DFT results

RPBE on rescaled r2SCAN geometries run on cubic rhodium aluminide [Pm-3m], unsupported 1.05-nm-thick nanosheet with (110) faces, made, 5 atomic layers finished: N(E_F) = 0.360 states/(eV atom)
r2SCAN+rVV10 run on Ru(0001) (clean surface), reaction MoO2Cl2 → MoOCl2* + O* at a full inhibitor layer of butanethiol (bound by BuSH → C4H9S* + ½ H2; 5.7 per nm²), less one molecule per cell,, 1.57 nm² cell (remark: not checked against measurements; the inhibitors move aside, over an unknown barrier) finished: energy change of reaction from isolated reactants to adsorbed products = -2.07 eV
optB88-vdW//rev-vdW-DF2 run on Mo(NH)Cl2 adsorbed on the Mo/N-terminated (001) surface of β-Mo2N (remark: the same calculation in rev-vdW-DF2 missed its lab check) finished: formation energy relative to Mo(s), HCl(g), NH3(g) and H2(g) = -3.55 eV
r2SCAN+rVV10 run on hydroxylated monoclinic HfO2(001) surface (7.6 bridging OH/nm²), C atom (in C9H24HfN3; bonded to 3 H and C; one of 3 alike) of the adsorbed product of the step O-H* + Hf(NEtMe)4 → O-Hf(NEtMe)3* + HNEtMe, coverage 0.95 per nm² (remark: the product may have lower forms) finished: C–H bond length = 1.09 Å, length of the C–C bond = 1.53 Å, height z (z = 0 at the top heavy atom of the adsorbate-free surface) = 3.8 Å
r2SCAN run on hexagonal vanadium disilicide [P6222], unsupported 0.84-nm-thick nanosheet with (0001) faces, made, 4 atomic layers, 300 K, current along [11-20] (remark: not checked against measurements; magnetic here, unlike the bulk, perhaps spuriously) finished: width-normalized ballistic conductance at ΔE_F = -0.2 eV = 2.79 G₀/nm, width-normalized ballistic conductance at ΔE_F = -0.1 eV = 2.52 G₀/nm, width-normalized ballistic conductance at ΔE_F = +0.1 eV = 3.77 G₀/nm, width-normalized ballistic conductance at ΔE_F = +0.2 eV = 4.79 G₀/nm
PBEsol run on Σ21 (4-21)[11-2] symmetric tilt grain boundary in fluorite CoSi2 (remark: not checked against measurements; may include another fault beside the boundary; a lower structure may exist; may depend on the cell's size) finished: GB energy = 1.202 J/m2
r2SCAN on r2SCAN+rVV10 geometries run on phosphorus-doped 2H-WSe2 (P63/mmc) at a doping level of 5.0×10²⁰ atoms/cm³ (1.56% Se-site substitution), bulk layered crystal, periodic array of neutral dopants, at the undoped r2SCAN+rVV10 lattice, no spin-orbit coupling (remark: not checked against measurements) finished: hole–dopant scattering potential (rms matrix element × cell volume) for states 0.95 Å⁻¹ apart and 0.27 eV from the band edge = 6 eV Å³
HSE06 run on alpha-quartz silica, Cr dopant on a Si site, charge +1, spin 1/2, about C2 symmetry, nucleus: O with 1 Cr at 1.68 Å and 1 Si at 1.69 Å, 1.68 Å from the atom with the most spin, mean of 2 alike finished: smallest-magnitude principal value of the ¹⁷O hyperfine tensor = 4.54 MHz, ¹⁷O HFC principal value A_ii (second largest in magnitude) = 16.5 MHz, ¹⁷O principal hyperfine coupling constant (largest in magnitude) = -21.2 MHz, core spin-polarisation contribution to A_iso(¹⁷O) = -0.67 MHz
transition-state theory on r2SCAN+rVV10 run on Si(110), with one H on each top Si atom, etch step (*Si)(*SiH)2SiF + HCl(g) → (*SiH)2SiClF + *SiH (HCl breaking the Si-Si back bond), 1.25 nm² cell (remark: this method missed its lab check on barriers) finished: log10 reaction rate (s⁻¹ per free site, from gas, 1 Torr, 25 °C) = -27.5, log10 reaction rate (s⁻¹ per free site, from gas, 1 Torr, 250 °C) = -14.5, log10 reaction rate (s⁻¹ per free site, from gas, 1 Torr, 600 °C) = -7.4, base-10 logarithm of the first-order rate constant in s⁻¹ for reaction of the adsorbed reactant at 25 °C = -21.8, base-10 logarithm of the first-order rate constant in s⁻¹ for reaction of the adsorbed reactant at 250 °C = -7.4
transition-state theory on r2SCAN+rVV10 (no better than guessing on published processes) run on clean Mo(110) surface versus an a-HfO2 surface with 6.7 OH groups per nm², initial uptake of tetrakis(dimethylamido)hafnium after the inhibitor butylphosphonic acid (100 Pa; a layer with a one-molecule gap in each cell wherever it stays), precursor at 10 Pa (remark: this method missed its lab check on sticking probabilities; first steps on ideal surfaces, not a film's selectivity; one patch of a glass that a learned potential made; this approach missed its lab check on selectivity; uptake on HfO2 may be too high; uptake on Mo(110) may be too low) finished: log10 uptake rate on Mo(110) minus log10 uptake rate on HfO2 at 150 °C = -51.3, log10 uptake rate on Mo(110) minus log10 uptake rate on HfO2 at 250 °C = -42.5
PBE0-D3(BJ)//ωB97X-D3(BJ) run on gaseous RuCl2Br2, name: dibromodichlororuthenium finished: relative electronic energy of the triplet (singlet = 0) = 0.16 eV, electronic spin-state splitting (quintet minus singlet) = 0.09 eV
optB88-vdW//rev-vdW-DF2 run on dissociation of adsorbed NH3 into adsorbed NH2 and H on CH2CHCH2-precovered Mo(110) (2.7 CH2CHCH2 per nm²), 1.12 nm² cell (remark: the same calculation in rev-vdW-DF2 missed its lab check on clean surfaces' barriers; the barrier may be too high, as the path starts above the reactants' lowest state; any barrier to entering the layer is left out) finished: E_a,app (from the gas-phase reactant) = 0.00 eV
r2SCAN+rVV10 run on a 4-atom Sb cluster on bare α-Al2O3(0001), lowest flat-lying form (remark: the flat form isn't level) finished: r_min(Sb-Sb) within the cluster = 2.80 Å, shortest bond length to surface O = 2.17 Å, q_B(cluster) = 0.02 e, m_s of the cluster (Hirshfeld, net) = 0.0 Bohr magnetons, adhesion energy relative to the free cluster frozen in its supported geometry (positive = bound) = 2.62 eV
LC-ωPBE-D3(BJ)/SMD//B3LYP-D4 run on Si nitride Si-N bond cleavage by NH2O⁻ (Si(NH2)2F-NHSiH3 cluster, aqueous phase), 3 further explicit waters, etchant at 1 mol/L, associative path (remark: this method missed its lab check) finished: Gibbs free energy of the reactant complex relative to the separated reactants at 25 °C = 19.8 kJ mol⁻¹, activation free energy from the separated reactants to the first transition state (Si–O bond formation) at 25 °C = 50.0 kJ mol⁻¹, ΔG(INT1, adduct) at 25 °C relative to separated reactants = -12.5 kJ mol⁻¹, ΔG of TS2 vs. separated reactants (H transfer, 25 °C) = 0.4 kJ mol⁻¹, free energy of intermediate 2 (an adduct) with respect to the isolated reactants at 25 °C = -12.3 kJ mol⁻¹, G(TS3, Si-O forming) − G(separated reactants) at 25 °C = 41.6 kJ mol⁻¹
r2SCAN-D4//ωB97X-D3(BJ) run on the gas-phase dissociative ionization e⁻ + SnH3(tBu) → SnH3⁺ + tBu + 2 e⁻ (remark: not checked against measurements) finished: reaction threshold energy from thermochemistry at 0 K = 9.91 eV
HISS + one-dimensional multiphonon theory with HSE06 coupling run on 4H-silicon carbide [P63mc], Ta interstitial, net spin 0 μB at charge +3 and 1 μB at charge +2 (remark: the repulsion is overstated; such values missed their lab check badly, and real capture can be far faster) finished: direct MPE hole capture cross section at 300 K (initial charge +2) = 1.8e-24 cm²